Task: estimate the phonons alone in r2SCAN, at 300 K result for Ti2Sc6N7 [Fm-3m, cubic].
Answer: electron λ_mfp (300 K, r2SCAN) 6.8 nm